First-principles data

- monoclinic La(CN$_{2}$)Cl (P2$_{1}$/m, No. 11), H interstitial defect, growth conditions giving the lowest defect formation energy: r2SCAN with HSE06 band edges formation energy at the VBM for charge state +1 -0.61 eV, formation energy at the VBM for charge state 0 2.64 eV, formation energy at the VBM for charge state -1 5.35 eV